{"formula": "Y₂Ga₇", "sg": "P3̄m1, trigonal", "case": "(101̄1) slab", "xc": "r2SCAN", "work function [eV]": 4.27}
{"formula": "tetragonal BaMoO₄(001)/tetragonal AgLaOS(001)", "xc": "r²SCAN+rVV10 with HSE06 band edges", "valence offset (film less substrate) [eV]": -3.47, "conduction offset (film less substrate) [eV]": -0.335}
{"formula": "bcc Li(110)/rock-salt ErAs(100) junction", "xc": "r²SCAN+rVV10", "work of separation [J/m²]": 1.27, "shortest distance across [Å]": 2.62, "contact potential [eV]": -0.862}
{"formula": "cubic BaS(100)/cubic Si(110), lattice match 2", "xc": "r²SCAN+rVV10 with HSE06 band edges", "valence offset (film less substrate) [eV]": -2.42, "conduction offset (film less substrate) [eV]": -0.467}